First-principles data

formula & system & method & remark & result \\
\hline
protolysis of C$_{2}$H$_{7}$O$_{7}$P$_{2}$⁻ in water (C$_{2}$H$_{7}$O$_{7}$P$_{2}$⁻ ⇌ C$_{2}$H$_{6}$O$_{7}$P$_{2}$²⁻ + H⁺) & ligand, in any protonation state: 1-hydroxyethane-1,1-diphosphonate & ωB97M-V/SMD//B3LYP-D4 with 12 explicit outer waters & the method's mean absolute error on like measurements is 1.1 log units & pKa at 25 °C 0.5; standard Gibbs energy of reaction at 25 °C 2.8 kJ/mol \\
aqueous equilibrium [MoO2(C2O4)(OH)(H2O)]⁻ ⇌ [MoO3(C2O4)]²⁻ + H2O + H⁺ & ligand, in any protonation state: oxalate & ωB97M-V/C-PCM//B3LYP-D4 with no outer waters and a literature proton hydration energy & the same calculation in ωB97M-V/SMD missed its lab check & pKa at 25 °C 6.1 \\
[Co(NH$_{3}$)(H$_{2}$O)$_{5}$]3+ = [Co(NH$_{3}$)(OH)(H$_{2}$O)$_{4}$]2+ + H+ (aqueous) & - & ωB97M-V/C-PCM//B3LYP-D4 with no outer waters and a literature proton hydration energy & the same calculation in ωB97M-V/SMD missed its lab check & pKa at 25 °C -13.3 \\
aqueous equilibrium C6H20N4²⁺ ⇌ C6H19N4⁺ + H⁺ & ligand, in any protonation state: triethylenetetramine & ωB97M-V/SMD//B3LYP-D4 with 12 explicit outer waters & the method's mean absolute error on like measurements is 1.1 log units & pKa at 25 °C 7.2; standard Gibbs energy of reaction at 25 °C 41.2 kJ/mol \\
dissociation of aqueous [Fe(C$_{5}$H$_{7}$O$_{2}$)(H$_{2}$O)$_{4}$]²⁺ into [Fe(C$_{5}$H$_{7}$O$_{2}$)(OH)(H$_{2}$O)$_{3}$]⁺ and H⁺ & ligand, in any protonation state: acetylacetonate & ωB97M-V/SMD//B3LYP-D4 with 12 explicit outer waters & this method missed its lab check; the method's mean absolute error on like measurements is 1.6 log units & pKa at 25 °C 4.4; standard Gibbs energy of reaction at 25 °C 25.0 kJ/mol \\
[Mn(H$_{2}$O)$_{6}$]3+ = [Mn(OH)(H$_{2}$O)$_{5}$]2+ + H+ (aqueous) & - & LC-ωPBE-D3(BJ)/SMD//B3LYP-D4 with no outer waters and a literature proton hydration energy & the same calculation in ωB97M-V/SMD missed its lab check; the method's mean absolute error on like measurements is 4.1 log units & pKa at 25 °C -11.5 \\
the aqueous equilibrium [CrO2(OH)2] ⇌ [CrO3(OH)]⁻ + H⁺ & - & ωB97M-V/SMD//B3LYP-D4 with no outer waters and a literature proton hydration energy & this method missed its lab check; the method's mean absolute error on like measurements is 4.1 log units & pKa at 25 °C -4.7; standard Gibbs energy of reaction at 25 °C -27.0 kJ/mol \\
aqueous equilibrium [AsO3(OH)]²⁻ ⇌ [AsO4]³⁻ + H⁺ & - & PBE0-D3(BJ)/SMD//B3LYP-D4 with no outer waters and a literature proton hydration energy & the same calculation in ωB97M-V/SMD missed its lab check; the method's mean absolute error on like measurements is 4.1 log units & pKa at 25 °C 23.1 \\